DFT results

crystal	method	calculated band gap of WSe2 [eV]	calculated band gap of In2Se3-tet [eV]
In2Se3-tet on WSe2	HSE06 with r2SCAN's spin-orbit shift	1.720	1.504